Calculations on SbSe [P-3m1] with r2SCAN+rVV10 yield a bulk modulus B of 34 GPa.